At the EV93 level, CuV2O6 (P-1) shows a total magnetic moment per atom of 0.11 Bohr magnetons per atom.